DFT results

| Formula | Case | Functional | Remark | Harmonic wavenumber [cm-1] | Harmonic wavenumber with D in place of H [cm-1] |
|---|---|---|---|---|---|
| α-cristobalite SiO2(101) with 4.9 single silanols per nm² | band of the bend of OH bonded to Si (the higher in wavenumber of 2 such; one mode per cell) at the reacting site after the step O-HfBr3* + H2O → O-HfBr2(OH)* + HBr (earlier: HfBr4 binds at O-H and loses Br as HBr), 1.6 nm² cell | r2SCAN+rVV10 | such values missed their lab check in r2SCAN+rVV10; the product may have lower forms | 1023 | 793 |